Computed values

| compound | system | method | lithium–oxygen distance for the 4 closest oxygen neighbors [Å] | force constant k of the Li–O stretch (4 nearest O atoms) [eV/Å²] | lithium–magnesium distance for the 4 closest magnesium neighbors [Å] | force constant k of the Li–Mg stretch (4 nearest Mg atoms) [eV/Å²] |
|---|---|---|---|---|---|---|
| rock-salt MgO | Li interstitial, charge +1 | DFT-HSE06 | 1.78 | 5.6 | 2.06 | 5.8 |